Calculated properties

| Compound | Symmetry | System | Method | Remark | Result |
|---|---|---|---|---|---|
| CaIn2F8 | C2/m | O on F's site, site 8j at 0.14 0.19 0.32 | r²SCAN with HSE06 band edges | further charges may be stable | transition level above valence band (0/-1) 3.97 eV; transition level below conduction band (0/-1) 2.93 eV |
| Cu₁₂Zr | I4/mmm | - | r2SCAN | - | volume 12.5 Å³ per atom |
| perovskite MnVO3 | Pnma | - | r2SCAN | - | site moments (Mn) 4.01 μB; site moments (V) 1.01 μB |
| Fe₄O₅(1 3 0) surface | Cmcm | outermost layer a half-occupied layer of FeO, subsurface FeO, O, Fe, O, FeO and FeO | r²SCAN+U | - | outer atoms move out from slab middle (Fe) -0.29 Å; outer atoms move out from slab middle (O) -0.04 Å |